Computed values

[r²SCAN] SiO2 on Si(111), model 2, Si dangling bond (backed by three Si, a centre of the Pb family) near the interface, 1.1 Å into the Si from interface 2 (remark: one site in one model; shallow levels aren't counted): stable charge with the Fermi level at the VBM of Si = 0.00 e, stable charge with the Fermi level at the CBM of Si = -1 e